Crystal	Symmetry	Case	Theory	Remark	Conduction-band effective mass [m0]	expt.
monoclinic C3H9ClPb	No. 11	external pressure of 4 GPa	HISS+SOC	-	0.75	-
Ag2I4BrCl	Pm	-	r2SCAN meta-GGA	-	0.64	-
trigonal LaHfPO6	No. 149	fixed LaHfSbO6 cell	DFT (PBEsol)	-	0.57	-
monoclinic Cu2SiS3	Cc	-	DFT (PBEsol)	-	0.21	-
tetragonal Pr2Zr2O5S2	No. 139	-	r2SCAN meta-GGA	-	3.43	-
cubic MgS2	No. 205	-	DFT (PBEsol)	-	0.70	-
monoclinic ScO2 (scandium dioxide)	No. 12	(001) biaxial strain, ε = -1.2%	HSE12	-	1.43	-
C4H6Cl10Si4	P-1	at 4 GPa	DFT-LDA	-	1.39	-
orthorhombic InAlPAs	No. 25	external pressure of 6 GPa	AM05	-	0.29	-
orthorhombic dibismuth triselenide	-	uniaxial [010] strain of +1.5%, laterally clamped	DFT (PBEsol)	-	0.19	unstrained Bi2Se3 (R-3m): electron mass 0.16 m_e (density-of-states, from transport, extrapolated to band edge)
orthorhombic PbZn2O3	No. 71	external pressure of 5 GPa	DFT (PBEsol)	-	0.93	-
tetragonal Cs4TaV3N8	No. 115	-	DFT (PBEsol)	-	0.29	-
alpha-elemental nitrogen	No. 205	external pressure of 1.5 GPa	HSE06+D3	doubtful: the pseudopotential, basis or grid may have caused an error	1.31	-
C38H52N2Te2	P-1	-	r2SCAN+D3(BJ)	-	1.83	-
monoclinic LuAgTeSe	No. 10	-	SCAN+rVV10	doubtful	0.31	-
In3Al3P4As2	P3m1	+3% biaxial strain in the (0001) plane, other dimensions held	HSE06 hybrid DFT	-	0.11	-